Computed values

Within PBEsol ΔSCF on r2SCAN+rVV10 geometries, a C atom (in C6H18HfN3; bonded to 3 H and N; one of 6 alike) of the adsorbed product of the step N-H* + Hf(NMe2)4 → N-Hf(NMe2)3* + HNMe2 on AlN(10-10) with one NH2 on each surface Al atom and one H on each surface N atom (θ = 1.08 nm⁻²) (remark: its lab check passed, but had no case like this; the product may have lower forms) is found to have a binding energy Eb of the carbon 1s level with respect to the vacuum level of the surface without adsorbates (calibrated to one measured line) of 289.38 eV.

Within HSE06-D3(BJ)//r2SCAN+rVV10, the reaction Al(CH3)* + F* + CH4(g) → Al(CH3)2* + HF(g) at a top Al atom (originally bonded to 5 F) on 5-coordinate surface site on α-AlF3(01-12) (in-plane supercell area: 1.92 nm2) (remark: not checked against measurements; a state may be metastable) is found to have a reaction energy of the ligand's uptake of 3.01 eV.

Within rev-vdW-DF2//r2SCAN+rVV10, the reaction Ru(tmm)(CO)3 → Ru(tmm)(CO)2* + CO* (Ru(tmm)(CO)3 = tricarbonyl(trimethylenemethane)ruthenium) on clean Ru(0001) surface (1.01 nm² periodic slab model) (remark: r2SCAN+rVV10 missed its lab check on barriers; an unconfirmed saddle) is found to have an apparent barrier (transition state vs. separated reactants) of -3.34 eV.

Within HSE, an O vacancy with 2 N replacing 2 neighboring O near the a-SiO2/a-InGaZnO4 interface (model 2) (distance from interface 2 into the amorphous InGaZnO4: 1.3 Å) (remark: one site in one model; a metastable level; the glass itself may hold the carrier; a nearby site is lower; a lower state of another sort isn't counted; the defect moves or rebonds away from this site; includes a wider rearrangement of the stack; an unsure charge correction; this method missed its lab check) is found to have a Fermi level above the amorphous InGaZnO4 VBM at which charge states +3 and +2 have equal formation energy of 1.89 eV.